First-principles data

monoclinic AgPrSe₂ (P2₁/c) by r²SCAN -> volume 25.0 Å³ per atom
orthorhombic PtCoFe (Imm2) by r²SCAN -> formation energy -0.20 eV per atom
monoclinic OsBiSe (P2₁/c) by the study of doping limits (r²SCAN, against HSE06's band edges) -> p-type doping limit above the valence-band top -0.02 eV, n-type doping limit below the conduction-band bottom -0.15 eV
tetragonal AlCoBeO₄ (P4₁22) by r²SCAN -> formation energy -2.49 eV per atom